With r²SCAN-D4//ωB97X-D3(BJ), we obtain for the gas-phase pre-insertion complex of W(CH₃)₆ and SiH₂ leading to W(SiH₂CH₃)(CH₃)₅ (singlet) (remark: not checked against measurements) a ΔH(298 K) relative to separated reactants of -49.9 kJ/mol.